Simulation summary

compound  system  method  remark  result
amorphous In-Ga-Zn-O (In:Ga:Zn = 2:1:2)  Zn atom (bonded to 4 O at 1.95 to 1.99 Å), defect-free, quenched sample 2  HSE06 on r2SCAN geometries  such values missed their lab check; a learned potential made the glass  electric quadrupole interaction constant C_Q(⁶⁷Zn) 14.8 MHz
low-density amorphous InGaZnO₄ (5.53 g/cm³)  Zn atom (bonded to 4 O; to 5 O without the defect; 3.12 Å from the defect) at an O vacancy (charge +2; the missing O was bonded to 2 In and 1 Ga; nearest metals In at 2.5 Å, Ga at 3.0 Å, In at 3.0 Å, Zn at 3.1 Å and In at 3.3 Å)  r²SCAN  such values missed their lab check; a learned potential made the glass  electric quadrupole interaction constant C_Q(⁶⁷Zn) 25.3 MHz; asymmetry ηQ of the quadrupole coupling tensor 0.30
amorphous In-Ga-Zn-O (In:Ga:Zn = 1:1:4)  Zn atom (bonded to 4 O; 3.12 Å from the defect) at an O vacancy (charge +2; the missing O was bonded to 1 In and 3 Zn; nearest metals In at 2.0 Å, Zn at 2.4 Å, Zn at 2.4 Å, Zn at 2.5 Å and Zn at 3.1 Å)  HSE06 on r2SCAN geometries  such values missed their lab check; a learned potential made the glass  electric quadrupole interaction constant C_Q(⁶⁷Zn) 18.4 MHz
amorphous In-Ga-Zn oxide (In:Ga:Zn = 1:3:6)  Zn atom (bonded to 5 O; to 4 O without the defect; 3.00 Å from the defect) at an O vacancy (charge 0; the missing O was bonded to 2 Ga and 1 Zn; nearest metals Ga at 1.3 Å, Ga at 1.3 Å, Zn at 3.0 Å, Zn at 3.0 Å and Zn at 3.5 Å)  HSE06 on r2SCAN geometries  such values missed their lab check; a learned potential made the glass; includes a lasting rearrangement of the glass  electric quadrupole interaction constant C_Q(⁶⁷Zn) 18.1 MHz
amorphous In-Zn oxide (In:Zn = 1:1)  Zn atom (neighbours O at 2.04, 2.06, 2.17 and 2.21 Å; H at 1.65 Å; nearest metal Zn at 2.96 Å; 1.65 Å from the defect) at interstitial H (charge -1; as H on metal; nearest metals Zn at 1.7 Å, Zn at 1.8 Å, In at 2.8 Å, Zn at 2.9 Å and Zn at 3.1 Å)  r²SCAN  such values missed their lab check; a learned potential made the glass; usually not the lowest form at this charge  electric quadrupole interaction constant C_Q(⁶⁷Zn) -14.8 MHz; asymmetry ηQ of the quadrupole coupling tensor 0.64
amorphous In-Ga-Zn-O (In:Ga:Zn = 3:1:1)  Zn atom (neighbours O at 1.94, 2.00 and 2.00 Å; H at 1.93 Å; nearest metal In at 3.09 Å; 1.93 Å from the defect) at an O vacancy holding one H (charge +1; as H on metal; the missing O was bonded to 2 In and 2 Zn; nearest metals Zn at 2.0 Å, In at 2.1 Å, In at 2.4 Å, Zn at 2.6 Å and Zn at 3.1 Å)  HSE06 on r2SCAN geometries  such values missed their lab check; a learned potential made the glass  electric quadrupole interaction constant C_Q(⁶⁷Zn) 31.7 MHz; asymmetry ηQ of the quadrupole coupling tensor 0.84
amorphous In-Ga-Zn-O (In:Ga:Zn = 2:1:1)  Zn atom (neighbours O at 1.90, 1.91 and 2.02 Å; H at 1.70 Å; nearest metal In at 2.97 Å; 1.7 Å from the defect) at an O vacancy holding one H (charge +1; as H on metal; the missing O was bonded to 3 In and 1 Zn; nearest metals Zn at 1.9 Å, In at 2.2 Å, In at 2.4 Å, In at 2.6 Å and In at 3.5 Å)  r²SCAN  such values missed their lab check; a learned potential made the glass  electric quadrupole interaction constant C_Q(⁶⁷Zn) 19.1 MHz; asymmetry ηQ of the quadrupole coupling tensor 0.24
amorphous In-Ga-Zn-O (In:Ga:Zn = 1:1:2)  Zn atom (bonded to 5 O at 2.06 to 2.15 Å), defect-free, quenched sample 3  HSE06 on r2SCAN geometries  such values missed their lab check; a learned potential made the glass  electric quadrupole interaction constant C_Q(⁶⁷Zn) 12.2 MHz
amorphous In-Ga-Zn oxide (In:Ga:Zn = 3:1:2)  Zn atom (bonded to 4 O; to 5 O without the defect; 3.54 Å from the defect) at an O vacancy (charge 0; the missing O was bonded to 2 In and 1 Ga; nearest metals In at 1.5 Å, In at 1.6 Å, Ga at 2.9 Å, Ga at 3.1 Å and In at 3.4 Å)  r²SCAN  such values missed their lab check; a learned potential made the glass; it may ionize in a larger cell; includes a lasting rearrangement of the glass  electric quadrupole interaction constant C_Q(⁶⁷Zn) -23.0 MHz; asymmetry ηQ of the quadrupole coupling tensor 0.67
In-Zn-O in the amorphous phase (In:Zn at. ratio 1:5)  Zn atom (bonded to 4 O at 1.89 to 2.05 Å), defect-free, quenched sample 2  r2SCAN with semicore states  such values missed their lab check; a learned potential made the glass  electric quadrupole interaction constant C_Q(⁶⁷Zn) -27.9 MHz
Ga-Zn-O in the amorphous phase (Ga:Zn at. ratio 1:1)  Zn atom (bonded to 4 O at 1.92 to 2.05 Å) (the lower in coupling of 2 such), defect-free, quenched sample 1  r²SCAN  such values missed their lab check; a learned potential made the glass  electric quadrupole interaction constant C_Q(⁶⁷Zn) -19.5 MHz; asymmetry ηQ of the quadrupole coupling tensor 0.57
amorphous Ga-Zn oxide (Ga:Zn = 1:5)  Zn atom (bonded to 4 O; 3.84 Å from the defect) at interstitial H (charge -1; as H on metal; nearest metals Zn at 1.6 Å, Zn at 1.7 Å, Zn at 2.2 Å, Zn at 2.8 Å and Zn at 3.2 Å)  LAK on r2SCAN geometries  such values missed their lab check; a learned potential made the glass; usually not the lowest form at this charge; includes a lasting rearrangement of the glass  electric quadrupole interaction constant C_Q(⁶⁷Zn) 30.6 MHz